Computed values

an O vacancy near the interface of amorphous La2O3 on amorphous HfO2, 0.5 Å into the amorphous HfO2 from interface 1, total charge +1, reaction: H in the O vacancy → the vacancy + H on a nearby anion by r²SCAN (remark: one path at one site in one model; the end is hardly a minimum; only H's modes are counted, with one too many at the saddle; not checked against measurements) -> ΔZPE of the forward barrier for H 0.083 eV, zero-point energy correction to the forward activation energy, with deuterium 0.058 eV, zero-point energy correction to the reverse barrier for hydrogen -0.011 eV, ΔE_ZPE,rev (D) -0.008 eV, zero-point energy contribution to ΔE of reaction, with hydrogen 0.093 eV, ZPE correction to ΔE_rxn with D in place of H 0.066 eV
O vacancy near the interface between amorphous Al2O3 and monolayer MoS2, Al2O3 on top, 2.6 Å into the amorphous Al2O3 from interface 2, total charge +1, reaction: H in the O vacancy → the vacancy + H on a nearby anion by r2SCAN+rVV10 (remark: one path at one site in one model; only H's modes are counted; not checked against measurements) -> ΔZPE of the forward barrier for H -0.082 eV, zero-point energy correction to the forward activation energy, with deuterium -0.058 eV, zero-point energy correction to the reverse barrier for hydrogen -0.156 eV, ΔE_ZPE,rev (D) -0.110 eV, zero-point energy contribution to ΔE of reaction, with hydrogen 0.074 eV, ZPE correction to ΔE_rxn with D in place of H 0.053 eV
O vacancy close to the o-Hf0.5Zr0.5O2(100)/a-SiO2 heterointerface, 3.0 Å into the orthorhombic Hf0.5Zr0.5O2 from interface 1, total charge +2, reaction: H in the O vacancy + H on a nearby anion → the vacancy + H2 by r²SCAN (remark: one path at one site in one model; the reactants have a lower arrangement; only H's modes are counted; not checked against measurements) -> ΔZPE of the forward barrier for H -0.101 eV, zero-point energy correction to the forward activation energy, with deuterium -0.071 eV, zero-point energy correction to the reverse barrier for hydrogen -0.079 eV, ΔE_ZPE,rev (D) -0.056 eV, zero-point energy contribution to ΔE of reaction, with hydrogen -0.022 eV, ZPE correction to ΔE_rxn with D in place of H -0.015 eV
C_2O≡Si• near the interface of SiO2 on 3C-SiC(001), 0.8 Å into the 3C-SiC from interface 1, total charge 0, reaction: Si• + H2O → Si-OH + H by r²SCAN (remark: one path at one site in one model; the bonds that change differ from those named; a higher saddle may be missing; more than one step, with one saddle converged; the products have a lower arrangement; only H's modes are counted; not checked against measurements) -> ΔZPE of the forward barrier for H -0.240 eV, zero-point energy correction to the forward activation energy, with deuterium -0.170 eV, zero-point energy correction to the reverse barrier for hydrogen -0.024 eV, ΔE_ZPE,rev (D) -0.017 eV, zero-point energy contribution to ΔE of reaction, with hydrogen -0.216 eV, ZPE correction to ΔE_rxn with D in place of H -0.153 eV